At the r²SCAN with semicore states level, an O atom (bonded to 2 Ga and 1 Zn at 1.84 to 2.01 Å) in a-GaZnO (Ga:Zn = 1:1) (pristine structure from quench run 6) (remark: such values missed their lab check; a learned potential made the glass) shows a ¹⁷O NMR quadrupolar coupling parameter C_Q of 5.69 MHz.
At the LAK on r²SCAN geometries level, an O atom (bonded to 2 In, 1 Ga and 1 Zn; 3.81 Å from the defect) at an O vacancy with one H 3.2 Å away (charge -1; as H on metal; the missing O was bonded to 3 In and 1 Ga; the metals nearest to the vacant site are Zn at 1.4 Å, In at 1.8 Å, In at 2.3 Å, Ga at 3.0 Å and Ga at 3.5 Å) in amorphous InGaZnO4 of low density (5.53 g/cm³) (remark: such values missed their lab check; a learned potential made the glass; metals trap two of the electrons, and in HSE06 such forms are almost never as stable as charge +1; includes a lasting rearrangement of the glass) shows a ¹⁷O NMR quadrupolar coupling parameter C_Q of -1.78 MHz.